DFT results

At the PBE level, NbTa₂Ti₂HfN₆ (Pmm2, No. 25) (remark: doubtful: the cell and its end members may not have kept one structure) shows a mixing energy relative to HfTi₂Nb₃N₆ and HfTi₂Ta₃N₆ in the Pmm2 structure of -2.787 meV per atom.